Calculated properties

MgAcGeBr in R-3m (pressure: 1.5 GPa) was studied in mBEEF, where its theoretical direct band gap equals 1.386 eV. Within HISS+SOC, Fr2CuAgTiSe4 in C222 is found to have an average volume per atom of 30.6 Å³/atom.